DFT results

Calculations on La2AlNiO6 (space group P4/mmm) with HSE06 (remark: doubtful) yield a maximum site-projected spin moment of 0.267 μ_B.
Calculations on Rb2MnV2O8 (space group P4bm) with PBE+U yield a maximum site-projected spin moment of 2.790 μ_B.
With PBEsol, we obtain for a two-dimensional (2D) nanosheet of CoC2N2S2 (+1.5% uniaxial strain in its plane, at right angles to a shortest lattice vector) a maximum site-projected spin moment of 0.803 μ_B.
With PBE+U, we obtain for SrMnV3O10 (space group P-1) a maximum site-projected spin moment of 2.870 μ_B.